compound, symmetry, system, method, remark, A_iso(⁶⁹Ga) [MHz], dipolar hyperfine coupling T(⁶⁹Ga) (A∥ = A_iso + 2T) [MHz]
wurtzite GaN, P63mc, "Li on Ga's site next to S on N's site, charge 0, spin 1/2, about Cs symmetry, nucleus: Ga with 4 N at 1.94 to 1.96 Å, 3.51 Å from the atom with the most spin, mean of 2 alike", hybrid DFT (HSE06), the isotropic part lacks core polarization, -4.77, 0.39